Simulation summary

Task: estimate the HSE06 hybrid DFT result for an ordered Cd0.6Zn0.4Se0.2Te0.8(100) slab (#44) (8.8 Å thick).
Answer: electron affinity 3.54 eV